Calculated properties

ωB97M(2)//PBE0-D3(BJ) predicts that the gas-phase reaction In(iBu)3 → In(iBu)2 + iBu (remark: not checked against measurements) has a bond dissociation enthalpy at 298 K of 257.4 kJ/mol.
CCSD(T)//PBE0-D3(BJ) predicts that the gas-phase reaction TeMe2 → TeMe + Me (remark: spin-orbit coupling is treated only roughly) has a bond dissociation enthalpy at 298 K of 219.6 kJ/mol.
CCSD(T)//PBE0-D3(BJ) gives the gas-phase reaction SiMe3(CH2SiMe3) → SiMe3 + CH2SiMe3 a bond dissociation enthalpy at 298 K of 384.2 kJ/mol.
CCSD(T)//PBE0-D3(BJ) predicts that the gas-phase reaction TaF4(NMe2) → TaF4 + NMe2 (remark: not checked against measurements) has a bond dissociation enthalpy at 298 K of 369.1 kJ/mol.
PBE0-D3(BJ) predicts that the gas-phase reaction PEt2 → PEt + Et has a bond dissociation enthalpy at 298 K of 271.3 kJ/mol and a reaction entropy at 298 K and 1 bar of 189 J/(mol K).
r2SCAN-D4//PBE0-D3(BJ) gives the gas-phase reaction Zr(vinyl)(NMe2)3 → Zr(NMe2)3 + vinyl (remark: not checked against measurements) a bond dissociation enthalpy at 298 K of 321.3 kJ/mol.
ωB97M-V//PBE0-D3(BJ) predicts that the gas-phase reaction ScCl2(NEtMe) → ScCl2 + NEtMe (remark: not checked against measurements) has a bond dissociation enthalpy at 298 K of 362.3 kJ/mol, a Gibbs energy of reaction at 298 K and 1 bar of 310 kJ/mol, a Gibbs energy of reaction at 500 K and 1 bar of 272 kJ/mol and a Gibbs energy of reaction at 700 K and 1 bar of 236 kJ/mol.
r2SCAN-D4//PBE0-D3(BJ) predicts that the gas-phase reaction NiCl2(py) → NiCl2 + pyridine (py: pyridine) (remark: this method missed its lab check) has a bond dissociation enthalpy at 298 K of 133.5 kJ/mol.
r2SCAN-D4//PBE0-D3(BJ) gives the gas-phase reaction Mo(OH)6 → Mo(OH)5 + OH (remark: not checked against measurements) a bond dissociation enthalpy at 298 K of 244.6 kJ/mol.
ωB97M-V//PBE0-D3(BJ) predicts that the gas-phase reaction Si2H6 → SiH2(SiH3) + H has a bond dissociation enthalpy at 298 K of 374.2 kJ/mol, a Gibbs energy of reaction at 298 K and 1 bar of 335 kJ/mol, a Gibbs energy of reaction at 500 K and 1 bar of 307 kJ/mol and a Gibbs energy of reaction at 700 K and 1 bar of 279 kJ/mol.
ωB97M-V//PBE0-D3(BJ) gives the gas-phase reaction Ga(iBu)Cl2 → GaCl2 + iBu (remark: not checked against measurements) a bond dissociation enthalpy at 298 K of 304.6 kJ/mol, a Gibbs energy of reaction at 298 K and 1 bar of 247 kJ/mol, a Gibbs energy of reaction at 500 K and 1 bar of 206 kJ/mol and a Gibbs energy of reaction at 700 K and 1 bar of 166 kJ/mol.
ωB97M-V//PBE0-D3(BJ) gives the gas-phase reaction SiH2I2 → SiH2I + I a bond dissociation enthalpy at 298 K of 292.3 kJ/mol, a Gibbs energy of reaction at 298 K and 1 bar of 251 kJ/mol, a Gibbs energy of reaction at 500 K and 1 bar of 223 kJ/mol and a Gibbs energy of reaction at 700 K and 1 bar of 194 kJ/mol.
CCSD(T)//PBE0-D3(BJ) gives the gas-phase reaction ZnCl(hmds) → ZnCl + hmds (hmds: bis(trimethylsilyl)amido) (remark: not checked against measurements) a bond dissociation enthalpy at 298 K of 411.5 kJ/mol.
ωB97M-V//PBE0-D3(BJ) gives the gas-phase reaction ZnMe2(py) → ZnMe2 + pyridine (py: pyridine) (remark: not checked against measurements) a bond dissociation enthalpy at 298 K of 38.6 kJ/mol, a Gibbs energy of reaction at 298 K and 1 bar of -6 kJ/mol, a Gibbs energy of reaction at 500 K and 1 bar of -37 kJ/mol and a Gibbs energy of reaction at 700 K and 1 bar of -68 kJ/mol.
ωB97M(2)//PBE0-D3(BJ) gives the gas-phase reaction CrBr4 → CrBr3 + Br a bond dissociation enthalpy at 298 K of 233.2 kJ/mol.
CCSD(T)//PBE0-D3(BJ) predicts that the gas-phase reaction MoBr → Mo + Br has a bond dissociation enthalpy at 298 K of 309.8 kJ/mol.
ωB97M(2)//PBE0-D3(BJ) predicts that the gas-phase reaction Sn(NHtBu)4 → Sn(NHtBu)3 + NHtBu (remark: not checked against measurements) has a bond dissociation enthalpy at 298 K of 280.9 kJ/mol.
PBE0-D3(BJ) predicts that the gas-phase reaction Co(dmp)2 → Co(dmp) + dmp (dmp: 3-dimethylaminopropyl) (remark: not checked against measurements; a ground state's spin is unsure) has a bond dissociation enthalpy at 298 K of 287.7 kJ/mol and a reaction entropy at 298 K and 1 bar of 258 J/(mol K).
ωB97M-V//PBE0-D3(BJ) predicts that the gas-phase reaction TaF3 → TaF2 + F (remark: may be wrong, to judge by measurements; a ground state's spin is unsure) has a bond dissociation enthalpy at 298 K of 636.5 kJ/mol, a Gibbs energy of reaction at 298 K and 1 bar of 593 kJ/mol, a Gibbs energy of reaction at 500 K and 1 bar of 565 kJ/mol and a Gibbs energy of reaction at 700 K and 1 bar of 537 kJ/mol.
PBE0-D3(BJ) predicts that the gas-phase reaction Se(NMe2)2 → Se(NMe2) + NMe2 (remark: not checked against measurements) has a bond dissociation enthalpy at 298 K of 170.1 kJ/mol and a reaction entropy at 298 K and 1 bar of 205 J/(mol K).
ωB97M-V//PBE0-D3(BJ) predicts that the gas-phase reaction InBr3(thf) → InBr3 + THF (thf: tetrahydrofuran) (remark: this method missed its lab check) has a bond dissociation enthalpy at 298 K of 105.3 kJ/mol, a Gibbs energy of reaction at 298 K and 1 bar of 58 kJ/mol, a Gibbs energy of reaction at 500 K and 1 bar of 24 kJ/mol and a Gibbs energy of reaction at 700 K and 1 bar of -10 kJ/mol.
ωB97M-V//PBE0-D3(BJ) predicts that the gas-phase reaction Zn(acac)2(py) → Zn(acac)2 + pyridine (acac: acetylacetonato, py: pyridine) (remark: not checked against measurements) has a bond dissociation enthalpy at 298 K of 45.3 kJ/mol, a Gibbs energy of reaction at 298 K and 1 bar of -1 kJ/mol, a Gibbs energy of reaction at 500 K and 1 bar of -34 kJ/mol and a Gibbs energy of reaction at 700 K and 1 bar of -68 kJ/mol.
ωB97M(2)//PBE0-D3(BJ) gives the gas-phase reaction Co(OAc)3 → Co(OAc)2 + OAc (remark: not checked against measurements; the functionals disagree widely) a bond dissociation enthalpy at 298 K of 288.3 kJ/mol.
ωB97M-V//PBE0-D3(BJ) gives the gas-phase reaction MoCl5(OEt) → MoCl5 + OEt (remark: not checked against measurements; unsure, as CCSD(T) disagrees) a bond dissociation enthalpy at 298 K of 161.0 kJ/mol, a Gibbs energy of reaction at 298 K and 1 bar of 104 kJ/mol, a Gibbs energy of reaction at 500 K and 1 bar of 63 kJ/mol and a Gibbs energy of reaction at 700 K and 1 bar of 23 kJ/mol.
CCSD(T)//PBE0-D3(BJ) gives the gas-phase reaction MgCp(OMe) → MgCp + OMe (remark: not checked against measurements) a bond dissociation enthalpy at 298 K of 400.7 kJ/mol.
ωB97M-V//PBE0-D3(BJ) predicts that the gas-phase reaction SiI4 → SiI3 + I has a bond dissociation enthalpy at 298 K of 262.9 kJ/mol, a Gibbs energy of reaction at 298 K and 1 bar of 217 kJ/mol, a Gibbs energy of reaction at 500 K and 1 bar of 184 kJ/mol and a Gibbs energy of reaction at 700 K and 1 bar of 152 kJ/mol.
ωB97M-V//PBE0-D3(BJ) gives the gas-phase reaction PtMe2(tmeda) → PtMe(tmeda) + Me (tmeda: tetramethylethylenediamine) (remark: not checked against measurements) a bond dissociation enthalpy at 298 K of 310.4 kJ/mol, a Gibbs energy of reaction at 298 K and 1 bar of 257 kJ/mol, a Gibbs energy of reaction at 500 K and 1 bar of 220 kJ/mol and a Gibbs energy of reaction at 700 K and 1 bar of 183 kJ/mol.
ωB97M-V//PBE0-D3(BJ) predicts that the gas-phase reaction SiF4(NMe3) → SiF4 + NMe3 (remark: not checked against measurements) has a bond dissociation enthalpy at 298 K of 53.7 kJ/mol, a Gibbs energy of reaction at 298 K and 1 bar of 3 kJ/mol, a Gibbs energy of reaction at 500 K and 1 bar of -31 kJ/mol and a Gibbs energy of reaction at 700 K and 1 bar of -64 kJ/mol.
CCSD(T)//PBE0-D3(BJ) predicts that the gas-phase reaction Ga(NMe2) → Ga + NMe2 (remark: not checked against measurements) has a bond dissociation enthalpy at 298 K of 308.3 kJ/mol.
PBE0-D3(BJ) gives the gas-phase reaction BMe3(AsH3) → BMe3 + AsH3 (remark: this method missed its lab check; a ligand is only loosely held) a bond dissociation enthalpy at 298 K of 4.6 kJ/mol and a reaction entropy at 298 K and 1 bar of 98 J/(mol K).
ωB97M-V//PBE0-D3(BJ) predicts that the gas-phase reaction HfBr4 → HfBr3 + Br (remark: not checked against measurements) has a bond dissociation enthalpy at 298 K of 422.4 kJ/mol, a Gibbs energy of reaction at 298 K and 1 bar of 378 kJ/mol, a Gibbs energy of reaction at 500 K and 1 bar of 347 kJ/mol and a Gibbs energy of reaction at 700 K and 1 bar of 316 kJ/mol.
CCSD(T)//PBE0-D3(BJ) predicts that the gas-phase reaction BH2Br → BH2 + Br (remark: not checked against measurements) has a bond dissociation enthalpy at 298 K of 443.0 kJ/mol.